Calculated properties

- ZrOsGe (space group P-62m, no. 189), r2SCAN structure: r2SCAN ⟨v_F⟩ 5.30 ×10⁵ m/s
- Nb3Be2 (space group P4/mbm, no. 127), r2SCAN structure: PBEsol ⟨v_F⟩ 3.60 ×10⁵ m/s
- YMgCu4 (space group F-43m, no. 216), r2SCAN structure: LAK ⟨v_F⟩ 5.75 ×10⁵ m/s
- LuPdGa2 (space group Cmcm), r2SCAN structure, axes a < c < b: r2SCAN ⟨v_F⟩ 6.94 ×10⁵ m/s
- A15 Nb3Al (space group Pm-3n), r2SCAN structure: LAK (remark: the lattice has imaginary phonons at 295 K in one or more functionals) ⟨v_F⟩ 2.98 ×10⁵ m/s
- Mg3Au (space group P-3c1, no. 165), r2SCAN structure: PBEsol ⟨v_F⟩ 9.28 ×10⁵ m/s
- BaAlGe (space group P-6m2), r2SCAN structure: HSE06 (remark: the lattice has imaginary phonons at 295 K in one or more functionals) ⟨v_F⟩ 5.93 ×10⁵ m/s
- SrPb (space group Cmcm), r2SCAN structure, axes c < a < b: HSE06 ⟨v_F⟩ 6.94 ×10⁵ m/s
- Ta5As4 (space group I4/m, no. 87), r2SCAN structure: HSE06 ⟨v_F⟩ 4.96 ×10⁵ m/s
- YAg2In (space group Fm-3m), r2SCAN structure: r2SCAN ⟨v_F⟩ 7.96 ×10⁵ m/s
- Ba3Cd2Sb4 (space group C2/m, no. 12), r2SCAN structure, axes b < c < a: HSE06 (remark: without dispersion, so weakly bound layers or chains may lie too far apart; its Fermi surface is small, so slight doping could change this greatly; this method found a gap on its coarse mesh, which may be false) ⟨v_F⟩ 3.26 ×10⁵ m/s
- TiRhSi (space group Pnma, no. 62), r2SCAN structure, axes b < a < c: LAK ⟨v_F⟩ 2.25 ×10⁵ m/s
- C15 HfMo2, r2SCAN structure: r2SCAN + SOC ⟨v_F⟩ 6.47 ×10⁵ m/s
- Zr5Pb3Si (space group P63/mcm, no. 193), r2SCAN structure: HSE06 ⟨v_F⟩ 3.95 ×10⁵ m/s
- YPt2In (space group P63/mmc, no. 194), r2SCAN structure: HSE06 ⟨v_F⟩ 7.02 ×10⁵ m/s
- SrPdIn2 (space group Cmcm), r2SCAN structure, axes a < c < b: HSE06 ⟨v_F⟩ 8.15 ×10⁵ m/s
- LuPt (space group Pnma, no. 62), r2SCAN structure, axes b < c < a: LAK ⟨v_F⟩ 5.71 ×10⁵ m/s
- AuBe5 (space group F-43m, no. 216), r2SCAN structure: PBEsol ⟨v_F⟩ 8.62 ×10⁵ m/s
- CaCoSi (space group P4/nmm, no. 129), r2SCAN structure: r2SCAN (remark: without dispersion, so weakly bound layers or chains may lie too far apart) ⟨v_F⟩ 4.94 ×10⁵ m/s
- anti-ThCr2Si2-type La2BiO2, r2SCAN structure: PBEsol ⟨v_F⟩ 9.46 ×10⁵ m/s
- ZrAu4 (space group Pnma, no. 62), r2SCAN structure, axes b < a < c: r2SCAN ⟨v_F⟩ 5.50 ×10⁵ m/s
- Ni2HfSb (space group P63/mmc, no. 194), r2SCAN structure: PBEsol ⟨v_F⟩ 3.36 ×10⁵ m/s
- PbTaS2 (space group P63/mmc, no. 194), r2SCAN structure: LAK ⟨v_F⟩ 9.40 ×10⁵ m/s
- LuRu (space group Pm-3m, no. 221), r2SCAN structure: PBEsol ⟨v_F⟩ 6.84 ×10⁵ m/s